DFT results

According to rev-vdW-DF2, CaY2Br6 [C2/m, #12] has a net spin moment of 0.00 Bohr magnetons per atom. According to DFT (r2SCAN), KZn3InO5 [P2_1/m, #11] has a ρ_calc of 5.72 g/cm^3, an E_hull (compound itself excluded from the hull) of 61 meV per atom and an atomization energy per atom of 3.83 eV per atom.